First-principles data

ωB97X-D3(BJ) run on bimolecular gas-phase insertion step SiHCl + WO₂Cl₂ → WO₂(SiHCl₂)Cl finished: W–Cl distance in the product (broken bond) = 3.66 Å, BO_Mayer(W–Cl) of the broken bond in the product = 0.05, length of the newly formed W–Si bond in the product = 2.54 Å, MBO of the newly formed W–Si bond in the product = 0.86, length of the newly formed Si–Cl bond in the product = 2.04 Å, MBO of the newly formed Si–Cl bond in the product = 1.17
ωB97X-D3(BJ) run on WCl₃F₂···HF precursor complex on the gas-phase protolysis pathway to WCl₂F₃ + HCl, doublet state finished: W-Cl bond length (bond that breaks during the reaction) = 2.35 Å, Mayer bond order of the reaction's scissile W–Cl bond = 0.91, H-F bond length (bond that breaks during the reaction) = 0.95 Å, Mayer bond order of the reaction's scissile H–F bond = 0.88, separation of the tungsten and fluorine atoms between which the reaction forms a bond = 2.33 Å, W-F Mayer bond order (bond formed by the reaction) = 0.24
ωB97X-D3(BJ) run on reaction WO₂Cl₂(g) + SiH₂Cl₂(g) → WO₂(SiHCl₂)Cl(g) + HCl(g) finished: length of the reacting W–Cl bond in the first reactant = 2.25 Å, Mayer bond order of the reacting W-Cl bond in the first reactant = 1.09, first reactant's Hirshfeld charge on tungsten = 0.78 e, separation between the H and Si atoms of the second reactant's reacting bond = 1.47 Å, MBO of the reacting H–Si bond in reactant 2 = 0.94
ωB97X-D3(BJ) run on product complex of the vapor-phase ligand redistribution WO₂Cl₂ + AlH(CH₃)₂ → WH(O)₂Cl + Al(CH₃)₂Cl, multiplicity = 1 finished: W-Cl bond length (bond that breaks during the reaction) = 2.61 Å, Mayer bond order of the reaction's scissile W–Cl bond = 0.48, Al-H bond length (bond that breaks during the reaction) = 3.74 Å, Mayer bond order of the reaction's scissile Al–H bond = 0.00, separation of the tungsten and hydrogen atoms between which the reaction forms a bond = 1.70 Å, W-H Mayer bond order (bond formed by the reaction) = 0.97
ωB97X-D3(BJ) run on intermediate complex in the ligand exchange WHCl₅ + BH₃ → WH₂Cl₄ + BH₂Cl in the gas phase, singlet, with both the reactant and the product bonds finished: W-Cl bond length (bond that breaks during the reaction) = 2.46 Å, Mayer bond order of the reaction's scissile W–Cl bond = 0.54, B-H bond length (bond that breaks during the reaction) = 1.40 Å, Mayer bond order of the reaction's scissile B–H bond = 0.34, separation of the tungsten and hydrogen atoms between which the reaction forms a bond = 1.80 Å, W-H Mayer bond order (bond formed by the reaction) = 0.49
ωB97X-D3(BJ) run on product complex of the vapor-phase ligand redistribution WO₂Cl₂ + SiH(CH₃)₃ → WH(O)₂Cl + SiCl(CH₃)₃, multiplicity = 1 finished: W-Cl bond length (bond that breaks during the reaction) = 2.83 Å, Mayer bond order of the reaction's scissile W–Cl bond = 0.26, Si-H bond length (bond that breaks during the reaction) = 3.71 Å, Mayer bond order of the reaction's scissile Si–H bond = 0.00, separation of the tungsten and hydrogen atoms between which the reaction forms a bond = 1.72 Å, W-H Mayer bond order (bond formed by the reaction) = 0.97
ωB97X-D3(BJ) run on the product complex of the gas-phase ligand exchange WO2Cl2 + Al(C2H5)3 → WO2(C2H5)Cl + Al(C2H5)2Cl, singlet finished: W-Cl bond length (bond that breaks during the reaction) = 2.68 Å, Mayer bond order of the reaction's scissile W–Cl bond = 0.45, Al-C bond length (bond that breaks during the reaction) = 4.09 Å, Mayer bond order of the reaction's scissile Al–C bond = 0.00, separation of the tungsten and carbon atoms between which the reaction forms a bond = 2.10 Å, W-C Mayer bond order (bond formed by the reaction) = 1.06